DFT results

Q: What does r2SCAN with spin-orbit coupling give for orthorhombic KInSb3P [No. 62] (temperature: 300, doping: 19)?
A: The conductivity mass with 10¹⁹ electrons per cm³ at 300 K is 0.44 mₑ, the peak power factor with electrons at 300 K for 10 fs is 15.9 μW/(cm K²), the peak power factor with electrons at 300 K for 10 fs along the best axis is 29.8 μW/(cm K²), the conductivity mass with 10¹⁹ holes per cm³ at 300 K is 0.31 mₑ, the peak power factor with holes at 300 K for 10 fs is 5.6 μW/(cm K²) and the peak power factor with holes at 300 K for 10 fs along the best axis is 12.4 μW/(cm K²).